First-principles data

RPBE//r²SCAN+rVV10 run on hydroxylated α-cristobalite SiO2(101) (single silanols, 4.9 OH/nm²), reaction O-Zr(C5H5)(NMe2)(OH)* + H2O → O-Zr(C5H5)(OH)2* + HNMe2 (co-reactant's ligand exchange; following O-H* + ZrCp(NMe2)3 → O-Zr(C5H5)(NMe2)2* + HNMe2 and then O-Zr(C5H5)(NMe2)2* + H2O → O-Zr(C5H5)(NMe2)(OH)* + HNMe2; the grafted Zr is bonded to one O of the surface), 1.63 nm² supercell (remark: r2SCAN+rVV10 missed its lab check on barriers) finished: activation barrier (largest rise from a minimum to a saddle) = 0.51 eV, transition-state energy (relative to the separated reactants) = 0.27 eV, reverse barrier (largest rise from a minimum to a saddle) = 0.97 eV, overall barrier (largest rise from any state to a later one, desorption included) = 0.51 eV